Computed values

uncovered (0001) face of ruthenium, C atom (in C6H14NSi; bonded to H, N and 2 C; one of 2 alike) of reacted SiH3(NiPr2) (split into C6H14NSi (on Ru) and 3 × H (on Ru)), surface concentration Γ = 0.99 nm⁻² by r2SCAN ΔSCF on r2SCAN+rVV10 geometries (remark: not checked against measurements; other products may be lower; the hole is probably overscreened in this small cell; a charge-transfer final state, so the main line may lie higher) → core-level C 1s binding-energy shift (relative to C bonded to H, N and 2 C in gaseous SiH3(NiPr2), after adding the adsorbate-free surface's work function) -0.45 eV, final-state (screening) part of the C 1s shift (relative to C bonded to H, N and 2 C in gaseous SiH3(NiPr2), after adding the adsorbate-free surface's work function) -1.50 eV
β-Si3N4(0001) with 6.0 NH2 and 6.0 NH per nm², C atom (in C4H8O; bonded to H, O and C, and to N of the surface) of reacted butanal (turned into C4H10NO (with NH2 from the slab, on Si)), coverage 0.67 per nm² by r2SCAN ΔSCF on r2SCAN+rVV10 geometries (remark: not checked against measurements; other products may be lower) → core-level C 1s binding-energy shift (relative to C bonded to H, O and C in gaseous butanal) -2.20 eV, initial-state part of the C 1s shift (relative to C bonded to H, O and C in gaseous butanal) -0.51 eV, final-state (screening) part of the C 1s shift (relative to C bonded to H, O and C in gaseous butanal) -1.69 eV
quartz (SiO2) (P3221), complex formed by a C atom occupying an O lattice site and a N atom occupying an O lattice site, charge +1, atom: C with 1 N at 1.33 Å and 2 Si at 1.94 to 1.96 Å, part of the defect by HSE06 ΔSCF on r2SCAN geometries (remark: such values missed their lab check) → C 1s core-level binding energy shift relative to substitutional C on the Si site in charge state 0 -4.45 eV
m-HfO2, complex formed by a C atom occupying an O lattice site and a C atom occupying an O lattice site, charge 0, on the O site with 4 Hf at 2.14 to 2.25 Å and the O site with 3 Hf at 2.04 to 2.14 Å, atom: C with 1 C at 1.39 Å and 4 Hf at 2.14 to 2.49 Å, part of the defect by PBEsol ΔSCF on r2SCAN geometries (remark: such values missed their lab check) → ΔE_B(C 1s) relative to C_i (q = +4) -8.78 eV
clean RuAl(110), C atom (in C5CrO5; bonded to O and Cr, and to 2 Ru of the surface) of reacted Cr(CO)6 (split into C5CrO5 (on Al and Ru) and CO (on Al and Ru)), surface concentration Γ = 1.00 nm⁻² by r2SCAN ΔSCF on r2SCAN+rVV10 geometries (remark: not checked against measurements; other products may be lower) → XPS chemical shift of C 1s vs. C bonded to O and Cr in the free Cr(CO)6 molecule, corrected by adding the adsorbate-free surface's work function -3.62 eV, initial-state part of the C 1s shift (relative to C bonded to O and Cr in gaseous Cr(CO)6, after adding the adsorbate-free surface's work function) -0.46 eV, final-state (screening) part of the C 1s shift (relative to C bonded to O and Cr in gaseous Cr(CO)6, after adding the adsorbate-free surface's work function) -3.16 eV
bare Ir(111), C atom (in CO; bonded to O, and to Ir of the surface; one of 2 alike) of reacted Cr(CO)6 (split into C4CrO4 (on Ir) and 2 × CO (on Ir)), coverage 0.98 per nm² by RPBE ΔSCF on r2SCAN+rVV10 geometries (remark: not checked against measurements; other products may be lower) → XPS chemical shift of C 1s vs. C bonded to O and Cr in the free Cr(CO)6 molecule, corrected by adding the adsorbate-free surface's work function -1.91 eV
clean α-Al2O3(0001) surface, C atom (in CH3; bonded to 3 H, and to Al of the surface) of reacted SiMe3(OH) (split into C2H7OSi (on Al and O) and CH3 (on Al)), surface concentration Γ = 0.73 nm⁻² by PBEsol ΔSCF on r2SCAN+rVV10 geometries (remark: not checked against measurements; other products may be lower) → core-level C 1s binding-energy shift (relative to C bonded to 3 H and Si in gaseous SiMe3(OH)) -1.68 eV
0.5 ML O(3-fold hollow)/Mo(110)-(2×1), C atom (bonded to 3 H and N; one of 6 alike) of intact adsorbed ZrCp(NMe2)3, surface concentration Γ = 0.89 nm⁻² by r2SCAN ΔSCF on r2SCAN+rVV10 geometries (remark: not checked against measurements; at best metastable, as a reacted form is lower) → C 1s BE shift (adsorbate-free surface WF added, ref. C bonded to 3 H and N in ZrCp(NMe2)3 gas) -0.34 eV, initial-state part of the C 1s shift (relative to C bonded to 3 H and N in gaseous ZrCp(NMe2)3, after adding the adsorbate-free surface's work function) 1.62 eV, final-state (screening) part of the C 1s shift (relative to C bonded to 3 H and N in gaseous ZrCp(NMe2)3, after adding the adsorbate-free surface's work function) -1.96 eV
uncovered (111) face of copper, C atom (bonded to 3 H and C; one of 2 alike) of intact adsorbed acetylacetone (enol), surface concentration Γ = 1.14 nm⁻² by RPBE ΔSCF on r2SCAN+rVV10 geometries (remark: not checked against measurements) → core-level C 1s binding-energy shift (relative to C bonded to 3 H and C in gaseous Hacac, 1.50 Å from its heavy neighbour, after adding the adsorbate-free surface's work function) -1.22 eV
clean GaN(10-10), C atom (in CH3; bonded to 3 H, and to Ga of the surface) of reacted InMe3 (split into CH3In (on Ga and N), CH3 (on N) and CH3 (on Ga)), surface concentration Γ = 1.01 nm⁻² by HSE06 ΔSCF on r2SCAN+rVV10 geometries (remark: not checked against measurements; other products may be lower) → C 1s core-level shift (CLS) referenced to C with 3 H and one In as bonded neighbors in the free TMIn molecule -1.18 eV
uncovered (111) face of rhodium, C atom (in CH3Zn; bonded to 3 H and Zn) of reacted ZnMe2 (split into CH3Zn (on Rh) and CH3 (on Rh)), surface concentration Γ = 1.01 nm⁻² by RPBE ΔSCF on r2SCAN+rVV10 geometries (remark: not checked against measurements; other products may be lower; a charge-transfer final state, so the main line may lie higher) → core-level C 1s binding-energy shift (relative to C bonded to 3 H and Zn in gaseous ZnMe2, after adding the adsorbate-free surface's work function) -1.64 eV
Si(100)-(2×1) with the dangling bond of every dimer atom saturated by one H, C atom (in C5H3F6O2; bonded to H, O and 2 C) of reacted hexafluoroacetylacetone (enol) (turned into C5H3F6O2 (with H from the slab, on Si)), surface concentration Γ = 0.85 nm⁻² by PBEsol ΔSCF on r2SCAN+rVV10 geometries (remark: not checked against measurements; other products may be lower) → C 1s binding energy shift relative to C bonded to O and 2 C in gas-phase Hhfac (heavy-atom neighbors at 1.23, 1.43 and 1.54 Å) -2.47 eV
a-InGaZnO4 with OH coverage of 6.9 nm⁻², C atom (in C3H8AlO2; bonded to 3 H and C; one of 2 alike) of the adsorbed product of the step O-AlMe(OiPr)* + H2O → O-Al(OH)(OiPr)* + CH4 (earlier: AlMe2(OiPr) monomer binds at O-H and loses Me as CH4), surface concentration Γ = 0.86 nm⁻² by PBEsol ΔSCF on r2SCAN+rVV10 geometries (remark: not checked against measurements; one small patch, and a learned potential made the glass; the surface is metastable, as it has a lower form; the product may have lower forms) → ΔE_B(C 1s) vs. C bonded to 3 H and C in AlMe2(OiPr)(g) -0.64 eV
H/Si0.5Ge0.5(100)-(2×1) with two H per dimer, one on each atom, C atom (in CH3O2; bonded to 2 H and 2 O) of reacted HCOOH (turned into CH3O2 (with H from the slab, on Si)), surface concentration Γ = 0.82 nm⁻² by PBEsol ΔSCF on r2SCAN+rVV10 geometries (remark: not checked against measurements; one random arrangement of the alloy; other products may be lower) → C 1s BE relative to that of C coordinated to H and 2 O in HCOOH vapor -3.22 eV
SiO2/4H-SiC (polar faces, model 3), C atom (bonded to 3 Si at 1.88 Å; 0.0 Å from the defect's centre; 0.4 Å into the amorphous SiO2 from the interface at the Si face (0001) of 4H-SiC) at a C dangling bond (backed by three Si, a C adatom on the hollow site) (charge -1; 0.4 Å into the amorphous SiO2 from the interface at the Si face (0001) of 4H-SiC) in a stack by HSE06 ΔSCF (remark: atoms' shifts narrowly missed their lab check; one small model of the interface) → C 1s binding energy shift with respect to the same atom without the defect -2.01 eV